Calculated properties

## SnGe2SiS8 (space group P-4, #81), on the lattice of SnGe2SiSe8
MACE-MPA-0 (machine-learned potential) results
remark: without LO-TO splitting
top optical phonon: 434 cm-1

## CdSe (space group P42/mnm, #136)
DFT-HSE06 results
lowest optical phonon at the zone centre (negative if imaginary): 17.63 cm⁻¹

## SbSeCl (space group P21/m, #11)
LDA (VWN) results
calculated smallest direct gap: 1.042 eV

## CdSn4Se5 (space group I4/m, #87)
DFT-PBEsol results
energy of formation: -0.44 eV/atom

## ZnSeF (space group C2, #5), +0.8% biaxial strain in the (001) plane
DFT-HSE06 results
volume: 23.1 Å³/atom

## CaNiZnAl2 (space group I4mm)
PET-OMat-S (machine-learned potential) results
volume: 18.2 Å³/atom

## AgSn2 (space group R-3m)
MS2 results
density of states within about 0.2 eV of the Fermi level: 0.402 states/eV per atom
mean Fermi velocity: 10.42 10⁵ m/s

## LiLaTe2 (space group P-3m1, #164)
PET-OMat-S (machine-learned potential) results
remark: without LO-TO splitting
top optical phonon: 259 cm-1